Sr2CaSbBr2Cl (P4/mmm) | PBEsol (remark: doubtful: the cell and its end members may not have kept one structure) | ΔE_mix vs. P4/mmm Sr₂CaSbBr₃ and P4/mmm Sr₂CaSbCl₃ 1.454 meV atom⁻¹